DFT results

Within DFT-r2SCAN, Ca3TeO6 (R3) is found to have an ab-plane effective electron mass of 0.63 m0 and an effective electron mass in the c direction of 0.56 m0.

Ba₃(BO₃)₂ (C2/m) was studied in DFT-r2SCAN, where its m*_DOS (electrons) equals 0.68 m0, its electron effective density of states (Nc) at 300 K equals 1.4e+19 cm^-3, its energy separation to the next conduction band equals 1.41 eV, its effective mass (holes) equals 2.5 m0, its valence-band density-of-states effective mass equals 3.1 m0 and its 300 K effective density of valence-band states NV equals 1.3e+20 cm^-3.